Compound	System	Theory	Remark	Electronic spin-state splitting E_doublet − E_quartet [eV]
gaseous CoCp(OH2)⁺	quartet, cation of: aqua(cyclopentadienyl)cobalt	B2GP-PLYP-D3(BJ)//ωB97X-D3(BJ)	the doublet is spin-contaminated, so the true gap may differ much	0.67
gaseous Ti(OiPr)	name: isopropoxotitanium	B2GP-PLYP-D3(BJ)//ωB97X-D3(BJ)	the doublet is spin-contaminated, so the true gap may differ much; a ground state's spin is unsure	0.00
gaseous MoCp(NH2)2	name: diamido(cyclopentadienyl)molybdenum	r²SCAN-D4//ωB97X-D3(BJ)	a ground state's spin is unsure	0.12
gaseous Mo(Me-amd)2⁺	quartet, cation of: bis(N,N'-dimethylacetamidinato)molybdenum	r²SCAN-D4//ωB97X-D3(BJ)	the doublet is spin-contaminated, so the true gap may differ much	0.34
gaseous MnO2	name: manganese dioxide	ωB97M-V//ωB97X-D3(BJ)	the doublet is spin-contaminated, so the true gap may differ much	0.59
gaseous RuF3	name: ruthenium trifluoride	B2GP-PLYP-D3(BJ)//ωB97X-D3(BJ)	-	0.46
gaseous WCp2⁺	quartet, cation of: bis(cyclopentadienyl)tungsten	PBE0-D3(BJ)//ωB97X-D3(BJ)	the doublet is spin-contaminated, so the true gap may differ much	0.55
gaseous MoBr4⁻	quartet, anion of: molybdenum tetrabromide	PBE0-D3(BJ)//ωB97X-D3(BJ)	the doublet is spin-contaminated, so the true gap may differ much	0.47
gaseous RhFCl	name: chlorofluororhodium	B2GP-PLYP-D3(BJ)//ωB97X-D3(BJ)	the doublet is spin-contaminated, so the true gap may differ much	0.46
gaseous FeF(CO)3	name: tricarbonylfluoroiron	r²SCAN-D4//ωB97X-D3(BJ)	a ground state's spin is unsure	-0.13
gaseous W(CO)2(N2)⁺	quartet, cation of: dicarbonyl(dinitrogen)tungsten	ωB97M-V//ωB97X-D3(BJ)	-	0.19
gaseous TaH2	name: tantalum dihydride	PBE0-D3(BJ)//ωB97X-D3(BJ)	the doublet is spin-contaminated, so the true gap may differ much; a ground state's spin is unsure	0.28